Simulation summary

With LDA+SOC, we obtain for MgCd2HgSSe3 (space group Pm) (remark: doubtful: it includes the strain energy of another functional's geometry) an energy of mixing from Cd3HgSSe3 and Mg3HgSSe3 in the Amm2 structure of 0.247 meV/atom.